An O atom (bonded to 2 Ga and 1 Zn; 3.20 Å from the defect) at interstitial H (charge -1; as a hydroxyl; nearest metals Zn at 2.3 Å, Ga at 2.5 Å, Ga at 3.1 Å, Zn at 3.4 Å and Ga at 3.4 Å) in Ga-Zn-O in the amorphous phase (Ga:Zn at. ratio 2:1) was studied in DFT-r2SCAN (remark: such values missed their lab check; a learned potential made the glass; metals trap two of the electrons), where its NQCC C_Q for ¹⁷O equals 5.14 MHz and its electric-field-gradient (EFG) asymmetry η equals 0.40.

Within DFT-r2SCAN, layered hexagonal (held flat) GaN with Gd on 33.3% of the cation sites (clamped to the wurtzite phase's (0001) plane at 0% biaxial strain, one quasi-random Ga32Gd16N48 cell) (remark: not checked against measurements) is found to have a cell parameter a of 3.413 Å and a cell length c of 5.399 Å.

A Zr atom (in C6H18N3Zr; bonded to 3 N, and to 3 O of the surface) of the adsorbed product of the step O-H* + Zr(NMe2)4 → O-Zr(NMe2)3* + HNMe2 on (0001)-oriented hexagonal La2O3 with a hydroxylated surface carrying 10.0 OH sites per nm² (adsorbed at a surface density of 0.83 × 10¹⁴ per cm²) was studied in r2SCAN ΔSCF on r2SCAN+rVV10 geometries (remark: not checked against measurements; one of several forms of this termination; the surface is metastable, as it has a lower form; the product may have lower forms; less sure for a transition metal in a compound), where its initial-state part of the Zr 3d5/2 shift (relative to Zr bonded to 4 N in gaseous Zr(NMe2)4) equals -0.49 eV.

Al at the coherent interface of Rh(111) with Ru(0001) (one solute atom per 0.75 nm², matched at 1:1 surface cells, rotated by 0°, Ru strained by -0.6% and -0.6%) was studied in DFT-r2SCAN (remark: this method missed its lab check; an idealized interface, with no sites tried inside the Ru; the host has moments that may be an artifact; the conductor would break within itself first), where its solute-induced change in the work of separation per solute atom in the Rice-Wang model, solute on the Rh side after fracture (negative = embrittling) equals -0.33 eV and its ΔW_sep per unit area, solute staying with the Rh slab on separation equals -0.07 J/m2.

Within DFT-r2SCAN, substitutional La in cubic diamond (C) (zero net charge, N↑ − N↓ = 1) (remark: rough, as its electronic state depends on the k-points; the force constants are rough) is found to have an on-site IFC of La (softest axis) of 31.4 eV/Å², a middle eigenvalue of the on-site force-constant matrix of La of 31.4 eV/Å² and an on-site IFC of La (stiffest axis) of 55.1 eV/Å².

Within r2SCAN+rVV10, the reaction Si-OH + H2S → Si-SH + H2O of one molecule with one Si-OH bond in SiO2 glass with six Si atoms per OH group (represented by Si36O75H6) (at one 1.61 Å bond picked for a low transition state, with the attacked Si bonded to 4 O, and the leaving O to 1 H and 1 Si at an angle of 125° to the bond, at the transition state) (remark: the glass is a bond-switching model; the highest of 2 saddles) is found to have a partial-Hessian imaginary frequency (remaining host atoms fixed) of 395 cm-1, a distance between the attacked Si and the leaving O of 1.74 Å, an internuclear distance r between the attacked silicon and the sulfur of the attacking molecule of 2.66 Å, a distance between the S of the molecule and the transferred H of 1.81 Å and an interatomic distance between the departing O and the migrating H of 1.08 Å.

Si–N bond cleavage by aqueous HF2⁻ in the silicon nitride cluster model Si(NH2)2(OH)-NHSiH3 (extra explicit waters: 2, etchant: 1 M, mechanism: associative, path: alternative to the lowest found) was studied in ωB97M-V/C-PCM//B3LYP-D4 (remark: this method missed its lab check; ωB97M-V's Si-N barriers are far below those from measured etch rates), where its Gibbs free energy of activation ΔG‡ at 25 °C for the greatest climb from the reactants or any previously reached minimum equals 90.5 kJ/mol.

Within ωB97X-D3(BJ), the gas-phase protolysis Pt(CH3)2(cod) + PH3 → Pt(CH3)(PH2)(cod) + CH4 (cod: 1,5-cyclooctadiene) is found to have a new Pt–P bond length in the first product of 2.31 Å, a Mayer's bond order for the new platinum-phosphorus bond in the first-listed product of 0.99, a Pt Hirshfeld charge (first product) of 0.31 e, a length of the newly formed H–C bond in the second product of 1.10 Å and a Mayer bond order (MBO) of the newly formed H–C bond in the second product of 1.00.

Y impurity in MoC in #187 (Δμi ≤ 0 and vacancy E_f ≥ 0 as the only bounds on the rich limits, no limits from other compounds) was studied in DFT-r2SCAN (remark: this method missed its lab check), where its equilibrium activation energy Q for diffusion via Mo vacancies in the Mo-rich limit, measured from its lowest-energy site equals 8.20 eV and its C-rich equilibrium activation enthalpy of diffusion via V_Mo, with its most stable site as the zero of energy equals 7.77 eV.

The band of the symmetric Mo-O stretch of O bonded to C and two Mo (mixed with the symmetric Mo-C stretch of C bonded to three Mo, O and W; one mode per cell) at the reacting site after the step W(CO)6 → W(CO)5* + CO* on bare Mo(110) (1.1 nm² cell) was studied in DFT-PBEsol (remark: not checked against measurements; the product may have lower forms), where its IIR per cell (E ⊥ surface) equals 0.2 km/mol.

interfacial Pd in the Rh(111)/Si3N4(0001) coincidence interface (beta polymorph of Si3N4) (one solute atom per 1.56 nm², with Si3N4 strained 2% and 2% to fit a 25:3 surface-cell match at 30° rotation) was studied in DFT-r2SCAN (remark: this method missed its lab check; an idealized interface, with no sites tried inside the Si3N4; the host has moments that may be an artifact; the fracture surfaces are metastable; includes a transfer of charge that parted faces wouldn't have), where its change in Griffith work of interfacial separation per solute atom (Rice-Wang, negative if embrittling), solute on the Si3N4 fracture surface equals 0.44 eV and its ΔW_sep/A, solute on the Si3N4 fracture surface equals 0.05 J/m2.

Zn diffusion along the Σ17 (410)[001] symmetric tilt grain boundary in fcc Cu was studied in RPBE (remark: the same calculation in r2SCAN missed its lab check), where its segregation energy from the energetically most favorable site in bulk copper (negative if exothermic) equals -0.18 eV.

a missing arsenic atom near the interface of In0.5Ga0.5P coherently grown on GaAs(001) (4.9 Å from interface 1 on the GaAs side, site with 4 Ga neighbors) was studied in TASK (remark: one site in one model; the defect moves or rebonds away from this site; not converged with the cell's size; the same calculation in HSE06 missed its lab check), where its effective correlation energy U (negative for negative-U behavior), charge state -1 equals 0.40 eV and its effective correlation energy U (negative for negative-U behavior), charge state -2 equals -0.43 eV.

Within r2SCAN with HSE06 band edges, substitutional Pt on the C site in Si2CN4 in #41 (μ_Pt − μ_Pt(elemental) = 0 eV, μ_C − μ_C(elemental) = 0 eV) (remark: the host itself is unstable; the chemical potentials are unsure; not converged with the cell's size; an unsure finite-size correction; not checked against measurements) is found to have an E_form at the VBM (q = -3) of 16.88 eV and an E_form at the VBM (q = -4) of 22.28 eV.

Within RPBE//r2SCAN+rVV10, a neutral Te atom on Si's site in clean Si(001)-2×1, with its top two layers of Ge (2.36 nm² cell) (remark: r2SCAN+rVV10 missed its lab check; includes a rearrangement of the surface; may include the trapping of the dopant's carrier; the dopant has lost some of that site's bonds) is found to have a layer-9-to-layer-4 segregation energy, beneath-dimer-row position, negative values favour segregation of -0.93 eV.

Within r2SCAN+rVV10, SnS-type Janus monolayer Si2SSe having Si–S atoms on the top face and Si–Se atoms on the bottom face (lowest-lying structure retained from a 3×1-cell search, lattice of the polar form, space group P1) (remark: not checked against measurements; the gap closes away from the polar form, so it's sensitive to the k-mesh; the gap closes, so it's sensitive to the k-mesh; only roughly relaxed, and may have returned to the polar or another known form) is found to have an energy referenced to the polar state of -277.00 meV per 4-atom cell.